Calculated properties

Compound, Symmetry, Case, Method, Remark, Result
amorphous InGaZnO4 cooled from the melt at 3 K/ps, -, "random O atom, defect-free", LAK with a full core hole on r2SCAN geometries, such values missed their lab check; a learned potential made the glass, "centroid of the O K-edge absorption (over 528 to 548 eV, with 1 eV broadening, calibrated to ZnO's measured peak, mean over the 5 sites where it's bonded to 2 In, 1 Ga and 1 Zn) 538.35 eV; centroid of the O K-edge absorption (over 528 to 548 eV, with 1 eV broadening, calibrated to ZnO's measured peak, mean over the 3 sites where it's bonded to 2 In and 2 Zn) 538.30 eV; centroid of the O K-edge absorption (over 528 to 548 eV, with 1 eV broadening, calibrated to ZnO's measured peak, mean over the 3 sites where it's bonded to 3 In and 1 Zn) 538.19 eV; centroid of the O K-edge absorption (over 528 to 548 eV, with 1 eV broadening, calibrated to ZnO's measured peak, mean over the 7 sites where it's bonded to 1 In and 2 Ga) 538.63 eV; centroid of the O K-edge absorption (over 528 to 548 eV, with 1 eV broadening, calibrated to ZnO's measured peak, mean over the 8 sites where it's bonded to 1 In, 1 Ga and 1 Zn) 538.49 eV"
amorphous InGaZnO_x (In/Ga/Zn molar ratio 1/1/2), -, "O atom (bonded to 2 Ga and 1 Zn; 3.39 Å from the defect) at an O vacancy holding two H (charge +2; as one H on metal and a hydroxyl; the missing O was bonded to 1 Ga and 2 Zn; nearest metals Ga at 1.9 Å, Zn at 2.0 Å, Zn at 2.5 Å, Ga at 3.3 Å and Zn at 3.4 Å)", HSE06 on r2SCAN geometries, such values missed their lab check; a learned potential made the glass, quadrupole coupling C_Q of ¹⁷O 4.86 MHz
clean m-ZrO2(-111), -, "Cl atom (in Cl3Si; bonded to Si, and to Zr of the surface; Cl-Si 2.13 Å, Cl-surface Zr 3.11 Å) of the adsorbed product of the step SiCl3* → SiCl2* + Cl* (earlier: Si2Cl6 dissociates at its bond to SiCl3; SiCl3 = trichlorosilyl), coverage 0.75 per nm²", PBEsol ΔSCF on r2SCAN+rVV10 geometries, not checked against measurements; the product may have lower forms, core-level Cl 2p3/2 binding-energy shift (relative to Cl bonded to Si in gaseous Si2Cl6) -2.63 eV
diffusion of the pair of substitutional Cu and a vacancy on Ni sites in bulk MnP-type NiSi, -, -, DFT (PBEsol), not checked against measurements, migration barrier 2.52 eV
"Si(111)-2×2 with adatoms plus rest atoms, clean", -, "surface Si atom (bonded to 4 Si, and to S of the adsorbate; level with the adsorbate-free surface's top heavy atom) beside intact adsorbed EtSH, coverage 0.65 per nm²", r2SCAN+rVV10, "the real surface's full reconstruction is left out; at best metastable, as a reacted form is lower", shortest bond length Si-Si 2.44 Å; longest bond length Si-Si 2.48 Å; bond length Si-S (to the adsorbate) 2.49 Å
amorphous InGaZnO_x (In/Ga/Zn molar ratio 1/3/2), -, "Ga atom (bonded to 4 O; 2.30 Å from the defect) at an O vacancy with one H 3.9 Å away (charge -1; as H on metal; the missing O was bonded to 2 Ga and 1 Zn; the metals nearest to the vacant site are Zn at 1.2 Å, Ga at 1.8 Å, Ga at 2.2 Å, Zn at 3.1 Å and Zn at 3.6 Å)", LAK on r2SCAN geometries, "such values missed their lab check; a learned potential made the glass; metals trap two of the electrons, and in HSE06 such forms are almost never as stable as charge +1; includes a lasting rearrangement of the glass", quadrupole coupling C_Q of ⁷¹Ga 14.1 MHz
clean β-Ga2O3(010), -, "ordered monolayer of the sulfonic acid C8H18O3S (R-SO3H → RSO3* + H*, R = octyl, H* on a surface anion), 4.37 molecules per nm², 3 per cell", rev-vdW-DF2, this kind of calculation missed its lab check; such changes were mostly too negative, "change in work function on coating (the step in the vacuum level, with no band bending) -1.21 eV"
amorphous Ga-Zn-O with Ga:Zn = 5:1, -, "O atom (neighbours Ga at 1.83 Å (which has 4 O), Ga at 1.83 Å (4 O), Ga at 1.98 Å (5 O)), defect-free, quenched sample 7, 1 eV broadening, energy scale calibrated to ZnO's measured peak", r2SCAN with half a core hole, such values missed their lab check; a learned potential made the glass, onset of the O K-edge absorption (where the cross-section reaches 0.25 Mb) 532.95 eV; centroid of the O K-edge absorption (over 528 to 548 eV) 539.62 eV; peak energy of the O K-edge absorption (1st of 3 peaks) 538.6 eV; peak energy of the O K-edge absorption (2nd of 3 peaks) 540.8 eV; peak energy of the O K-edge absorption (3rd of 3 peaks) 544.9 eV
amorphous InGaZn4O7 capped with amorphous Al2O3, -, O atom (bonded to 1 H at 0.96 Å and 3 In at 2.20 to 2.40 Å; bonded to the added H; 2.5 Å into the amorphous InGaZn4O7 from the interface) at interstitial H (charge +1; 2.1 Å into the amorphous InGaZn4O7 from the interface) in a stack, HSE06 ΔSCF, atoms' shifts narrowly missed their lab check; one small model of the interface, core-level O 1s binding-energy shift (relative to the mean line inside the amorphous InGaZn4O7 without the defect) 2.29 eV
ordered Hf0.5Zr0.5O2, #65, Ce-on-Zr substitution (Ce_Zr), hybrid DFT (HSE06), less sure for a partly filled d or f shell; the host's gap may be too narrow; not checked against measurements, transition level above valence band (0/-1) 3.40 eV; transition level below conduction band (0/-1) 1.96 eV
gaseous Ga(OMe)2, -, name: dimethoxogallium, G0W0@ωB97X-D3(BJ)//ωB97X-D3(BJ), not checked against measurements, "binding energy of occupied level 1 (counted from the highest, with levels of like energy grouped) 8.4 eV; binding energy of occupied level 2 (counted from the highest, with levels of like energy grouped) 10.3 eV; binding energy of occupied level 3 (counted from the highest, with levels of like energy grouped) 10.5 eV; binding energy of occupied level 4 (counted from the highest, with levels of like energy grouped) 10.8 eV; binding energy of occupied level 5 (counted from the highest, with levels of like energy grouped) 11.2 eV; binding energy of occupied level 6 (counted from the highest, with levels of like energy grouped) 11.3 eV"
amorphous HfOF2 model, -, "ligand transfer F* + Al(CH3)3 → CH3* + AlF(CH3)2, which hands CH3 to a top Hf atom (originally bonded to 6 F), 1.39 nm² cell", RPBE//r2SCAN+rVV10, r2SCAN+rVV10 missed its lab check on barriers; a higher saddle may lie on the way; a more strongly bound state lies off this path; one site of one small amorphous model; the barrier may be largely the molecule's release from another site, "overall barrier (largest rise from any state to a later one, desorption included) 0.98 eV"
amorphous In-Zn-O with In:Zn = 1:1, -, "random O atom, defect-free", r2SCAN with a full core hole, such values missed their lab check; a learned potential made the glass, "scatter (1σ) of the centroid of the O K-edge absorption (over 56 sites) 0.25 eV; centroid of the O K-edge absorption (over 528 to 548 eV, with 1 eV broadening, calibrated to ZnO's measured peak, mean over the 3 sites where it's bonded to 2 In and 1 Zn) 538.33 eV; centroid of the O K-edge absorption (over 528 to 548 eV, with 1 eV broadening, calibrated to ZnO's measured peak, mean over the 20 sites where it's bonded to 2 In and 2 Zn) 538.40 eV; centroid of the O K-edge absorption (over 528 to 548 eV, with 1 eV broadening, calibrated to ZnO's measured peak, mean over the 13 sites where it's bonded to 3 In and 1 Zn) 538.24 eV; centroid of the O K-edge absorption (over 528 to 548 eV, with 1 eV broadening, calibrated to ZnO's measured peak, mean over the 6 sites where it's bonded to 4 In) 538.06 eV; centroid of the O K-edge absorption (over 528 to 548 eV, with 1 eV broadening, calibrated to ZnO's measured peak, mean over the 8 sites where it's bonded to 1 In and 3 Zn) 538.40 eV"
reaction MoCp2* + O* → Mo(Cp)* + cyclo[CH(O)CHCHCHCH]* on Mo(321), -, -, harmonic transition-state theory on r2SCAN+rVV10//rev-vdW-DF2, "the same calculation in rev-vdW-DF2 missed its lab check on barriers; an adsorbate's ring lies on the surface, and has nearly left its metal; the barrier may be far too high, as the path may not begin at the reactant's lowest pose; only an estimate, as no saddle converged", "log10 of the forward rate constant in s⁻¹ (200 °C, per site at unit coverages) -18.9; log10 of the forward rate constant in s⁻¹ (300 °C, per site at unit coverages) -13.2; log10 of the forward rate constant in s⁻¹ (400 °C, per site at unit coverages) -9.1"
perovskite SrHfO3 with 1 Bi and 1 K for Sr per 8 formula units, -, "lowest arrangement found, stress-free, space group Pm, pseudocubic axes a ≤ b ≤ c, single domain at 0 K and fixed strain", DFT (LDA), "the same calculation in r2SCAN+rVV10 missed its lab check; the cell is polar, so this may be a frozen ferroelectric's response", mean static permittivity 37.8; static permittivity along a 42.9; static permittivity along b 37.3; static permittivity along c 33.1
monolayer GaSe-type AlSe on a polar monolayer of CuInP2Se6, -, "√3×√3 on 1×1 cells, rotated by 30°, the polar layer strained to fit, the polar layer's dipole towards GaSe-type AlSe, which lies on its side with the Cu", rev-vdW-DF2 with spin-orbit coupling, not checked against measurements, valence band maximum relative to the vacuum above (at Γ in the supercell's folded zone) -5.598 eV; share of the valence band maximum on layer 1 from the bottom 100 %; share of the valence band maximum on layer 2 from the bottom 0.00 %; conduction band minimum relative to the vacuum above (at Γ in the supercell's folded zone) -4.702 eV; share of the conduction band minimum on layer 1 from the bottom 94 %; share of the conduction band minimum on layer 2 from the bottom 6 %